{"formula": "wurtzite GaN", "sg": "P63mc", "case": "In on Ga's site next to Si on Ga's site", "xc": "HSE06 hybrid DFT", "total magnetic moment in charge state +1 [μB]": 0}
{"formula": "o-hafnium oxide", "sg": "Pca2_1, #29", "case": "oxygen–titanium defect pair (O_i–Ti_Hf)", "xc": "HSE06 hybrid DFT", "total magnetic moment in charge state +2 [μB]": 0, "total magnetic moment in charge state 0 [μB]": 0, "total magnetic moment in charge state -2 [μB]": 0, "total magnetic moment in charge state -3 [μB]": 1, "total magnetic moment in charge state -4 [μB]": 2}
{"formula": "low quartz (silica)", "case": "vacancy–zirconium defect pair (Va_O–Zr_Si)", "xc": "HSE06 hybrid DFT", "remark": "Zr_Si–v_O(+2) may not be converged", "total magnetic moment in charge state +2 [μB]": 0}
{"formula": "α-alumina", "sg": "R-3c, #167", "case": "carbon–carbon defect pair (C_O–C_Al)", "xc": "HSE06 hybrid DFT", "remark": "C_Al–C_O(+5) may not be converged; the host may rearrange around C_Al–C_O(+5); a level of C_Al–C_O may be missing", "total magnetic moment in charge state +5 [μB]": 0}
{"formula": "diamond cubic silicon", "sg": "Fd-3m, #227", "case": "zinc–zinc defect pair (Zn_Si–Zn_Si)", "xc": "HSE06 hybrid DFT", "remark": "another spin is within 0.1 eV", "total magnetic moment in charge state 0 [μB]": 2}
{"formula": "beta-silicon carbide", "case": "vacancy–phosphorus defect pair (Va_Si–P_Si)", "xc": "HSE06 hybrid DFT", "remark": "P_Si–v_Si can rearrange into a lower defect", "total magnetic moment in charge state -1 [μB]": 2}